{"compound": "V_O + S near the interface of a-Al2O3 on a-InGaZnO4", "system": "2.4 angstroms inside the InGaZnO4 (amorphous) from interface 1", "method": "TASK", "remark": "one site in one model; a metastable level in HSE06; the passivant doesn't stay bonded at the defect; includes a wider rearrangement of the stack; an unsure charge correction; the same calculation in HSE06 missed its lab check", "transition level above valence band of amorphous InGaZnO4 (+6/+5) [eV]": 1.13}
{"compound": "carbon on the oxygen site near the interface of a-SiO2 on a-InGaZnO4", "system": "6.4 angstroms inside the InGaZnO4 (amorphous) from interface 2", "method": "HISS", "remark": "one site in one model; one charge is only metastable; the glass itself may hold the carrier; includes a wider rearrangement of the stack; an unsure charge correction; the same calculation in HSE06 missed its lab check", "transition level above valence band of amorphous InGaZnO4 (+4/+2) [eV]": 3.59}
{"compound": "gallium on the hafnium site near the interface of a-HfO2 on a-InGaZnO4", "system": "layer: amorphous HfO2, distance from interface 2: 5.9 Å, bonded atoms: 7 O", "method": "TASK", "remark": "one site in one model; one charge is only metastable; the glass itself may hold the carrier; the same calculation in HSE06 missed its lab check", "transition level above valence band of amorphous InGaZnO4 (0/-1) [eV]": 0.17}